Computed values

RbLiPaCl6 (rubidium lithium protactinium chloride) [P-31c] by r²SCAN+rVV10 => energy separation to the next valence band of the same spin 0.00 eV
SrNiZn2Ga [P4/mmm] by r2SCAN meta-GGA => reflectivity (450 nm) 60 %, reflectivity (550 nm) 54 %, reflectivity (633 nm) 48 %, reflectivity (650 nm) 47 %